First-principles data

amorphous InGaZnO4 cooled from the melt at 270 K/ps, O atom (neighbours Ga at 1.85 Å (which has 4 O), Ga at 1.96 Å (4 O), Zn at 2.00 Å (4 O); 2.29 Å from the defect) at an O vacancy (charge +2; the missing O was bonded to 1 In, 1 Ga and 1 Zn; nearest metals In at 1.9 Å, Zn at 2.0 Å, Ga at 2.5 Å, Ga at 3.1 Å and Ga at 3.3 Å) / HSE06 on r²SCAN geometries (remark: such values missed their lab check; a learned potential made the glass) / quadrupole coupling C_Q of ¹⁷O: 3.51 MHz / field-gradient asymmetry η: 0.78